Computed values

4H-silicon carbide, Mn_{Si} defect, 4H polytype, charge +1, spin 1, on the hexagonal site of Si, about C3v symmetry, nucleus: C with 4 Si at 1.88 to 1.89 Å, 4.74 Å from the atom with the most spin, mean of 6 alike by DD-PBE0 on HSE06 geometries (remark: may be spin-contaminated) -> isotropic ¹³C hyperfine coupling a -0.05 MHz, axial ¹³C hyperfine coupling b (A∥ = a + 2b) -0.41 MHz, net spin on the atom (in its Voronoi cell) -0.011 electrons